Simulation summary

[optB86b-vdW] parallel CaI2 homobilayer with the stacking sequence AbC BcA, stacking listed bottom to top, anions in uppercase (remark: not checked against measurements): computed electronic band gap = 3.66 eV
[DFT-r2SCAN] Al1 N1, carbon-gallium pair (C_N–Ga_Al), C3v-symmetric defect, net charge -1: mean separation of the defect's carbon atom from 3 neighbouring aluminum atoms = 1.889 Å, total spin magnetic moment = 0 Bohr magnetons
[rev-vdW-DF2] RhF6 adsorbed on Rh(111) precovered with 6.0 CH3 per nm², 1.01 nm² cell (remark: the search may have missed a lower arrangement of the layer): Bader charge on the adsorbate (net) = -1.57 e, Δφ on adsorption = 2.42 eV, maximum harmonic vibrational wavenumber of the adsorbate = 601 cm-1
[rev-vdW-DF2//r²SCAN+rVV10] tricarbonyl(1,3-cyclohexadiene)ruthenium adsorbed on bare Cu2O(111), coverage 0.81 per nm², reacted: split into RuC3O3 (on Cu and O) and C6H8 (on Cu), 4 Ru-C bonds opened (remark: not checked against measurements; other products may be lower): reaction energy for chemisorption from the gas, with reaction at the surface (negative = exothermic) = -1.42 eV
[DFT-r2SCAN] fluorine interstitial (F_i) in low-density amorphous InGaZnO4, density 4.75 g/cc (remark: a learned potential made the glass; not checked against measurements; a lower hop is often missed; one hop doesn't show how mobile it is): site-to-site standard deviation of the lowest single-hop migration barrier of F in charge state -1 = 0.41 eV
[ωB97X-D3(BJ)] the gas-phase ligand exchange Hf(N(CH3)2)4 + SiH2I2 → Hf(N(CH3)2)3I + SiH2IN(CH3)2: interatomic distance R(Hf-I) of the newly created bond in the first product = 2.74 Å, Hf–I Mayer bond order in the first product (new bond) = 0.99, net atomic charge of Hf in the first product by Hirshfeld partitioning = 0.60 e, new Si–N bond length in the second product = 1.70 Å, Mayer bond order (MBO) of the newly formed Si–N bond in the second product = 1.20, Hirshfeld atomic charge of Si in the second reaction product = 0.32 e
[rev-vdW-DF2] Si0.5Ge0.5(100)-(2×1) at 1 ML H coverage (one H on each dimer atom), band of the torsion of CH3 bonded to C (mixed with the motion of the slab's own bonds; one mode per cell) at the reacting site after the step Si-H* + Hf(NEtMe)4 → Si-Hf(NEtMe)3* + HNEtMe, slab model with a cell area of 1.2 nm² (remark: not checked against measurements; one random arrangement of the alloy; the product may have lower forms; less sure, as it couples to atoms that were held): IR intensity per cell from the dynamic dipole normal to the surface = 0.1 km/mol
[transition-state theory with Eckart tunneling on ωB97M-V//ωB97X-D3(BJ)] the gas-phase protolysis GeH(NH2)3 + NH3 → Ge(NH2)4 + H2 (remark: this method missed its lab check on rates): log10 of the per-collision reaction probability at 100 °C in the high-pressure limit = -26.7, log10 of the per-collision reaction probability at 200 °C in the high-pressure limit = -22.2, log10 of the per-collision reaction probability at 300 °C in the high-pressure limit = -19.3, log10 of the per-collision reaction probability at 400 °C in the high-pressure limit = -17.1